At the r2SCAN+rVV10 level, the etch step H(g) → H (on the site's neighbour Si), with the surface's Si-Si parted (the first reaction of H• near the Si-Si back bond of (*Ge)(*GeF)(*Si)SiF) on (100)-oriented Si0.5Ge0.5 with a 2×1 surface whose dimer atoms each carry one F (near the site: one Si that starts bonded to Si at 2.35, Si at 2.36, Si at 2.37 and Ge at 2.40 Å, 1.22 nm² cell) (remark: one random arrangement of the alloy) shows a zero-point correction to the reaction energy (from the separated reactants to the product) of 0.18 eV.

At the r2SCAN+rVV10 level, the etch step (*Si)2(*SiCl)SiCl → the surface without it + SiCl2(g) (SiCl2 leaving, with its neighbour's Cl; doped with P; P in place of a subsurface Si, two bonds from the site) on (100) silicon with a 2×1 dimer reconstruction and every dimer atom singly Cl-terminated (1.18 nm² slab model) (remark: a state is metallic, and so sensitive to the k-mesh; for the first to leave a perfect terrace; for very heavy doping, and the dopant's effect is uncertain by about 0.1 eV) shows a zero-point correction to the reaction energy (to the separated products) of -0.12 eV.

According to r2SCAN+rVV10, the etch step (*NH)Si(CH3)3 + HF(g) → *NH2 + SiF(CH3)3(g) (HF breaking the last Si-N back bond) on hydroxylated (101) face of α-cristobalite (SiO2) bearing 4.9 Q³ silanols per nm² (1.63 nm² slab model) has a zero-point correction to the reaction energy (from the separated reactants to the separated products) of 0.07 eV.

According to r2SCAN+rVV10, the etch step HBr(g) → Br (on 1 Al) + H (on 1 O) (HBr splitting its H-Br bond, starting over Al and O) on hydroxylated α-Al2O3(1-102), with 4.1 terminal OH and 4.1 bridging OH per nm² (1.22 nm² cell) has a zero-point correction to the reaction energy (from the separated reactants to the product) of 0.15 eV.